Computed values

Q: What does r²SCAN+rVV10 give for a surface Co atom (bonded to 9 Co, and to Si and Cl of the adsorbate; 0.2 Å above the adsorbate-free surface's top heavy atom) beside reacted Si(nPr)Cl3 (split into C3H7ClSi (on Co) and 2 × Cl (on Co)) on adsorbate-free Co(0001) (areal coverage of 1.19 per square nanometer) (remark: other products may be lower)?
A: The Co-Co bond length (min) is 2.40 angstrom, the maximum Co–Co bond length is 2.54 angstrom, the bond length between surface Co and adsorbate Si is 2.34 angstrom and the bond length between surface Co and adsorbate Cl is 2.40 angstrom.